[RPBE] Cu4O2SeS (P2_1, monoclinic), (2+2) SL: calculated VBM–CBM gap = 0.00 eV
[PET-OMat-S (machine-learned potential)] Zr2NiPtGe2 (P-4m2, tetragonal), (2+2) SL: formation enthalpy = -0.87 eV per atom
[PBE+D3(BJ)] HfZrS2Se2 (P3m1), 2 + 2 superlattice: c44 = 13.16 GPa
[PET-OMat-S (machine-learned potential)] Ga4PAsBiSb (Cm, monoclinic), (1+1) SL: bulk modulus B0 = 49 GPa